Fe3PtPd2 (space group P4/mmm); LAK; total magnetic moment per atom 1.8 μB per atom
Mn4ZnAlO8 (space group F-43m); PBE+U; formation energy from the elements -2.1 eV/atom
RbCuAlN2 (space group P-4m2); TPSS; density of electronic states g(E) within roughly 0.2 eV on either side of the Fermi level 0.334 states/eV per atom; degree of spin polarisation around E_F 32.97 %; maximum spin magnetic moment on a single atom 0.364 μB
GaBNP (space group P-6m2), +1.6% uniaxial strain along [11-20]; HSE06@PBE; theoretical lowest direct bandgap 0.924 eV